Calculated properties

Compound, Case, Method, Remark, "Highest occupied level of the slab (after the step, with any gaseous product gone, relative to vacuum) [eV]", "Lowest unoccupied level of the slab (after the step, with any gaseous product gone, relative to vacuum) [eV]"
"OH-terminated SiO₂(101) (α-cristobalite, single silanols, 4.9 OH nm⁻²)", "etch step (*O)2HfF2 + HF(g) + H2O(g) → (*O)HfF3 + *OH + H2O(g) (HF breaking the Hf-O back bond, with H2O as the proton's relay; once the site has reacted with 1 HF; Hf in place of the reacting Si atom; the site also has a dative bond to *OH), cell area 1.63 nm²", r²SCAN+rVV10, the path runs on past a lower adduct, -8.26, -1.99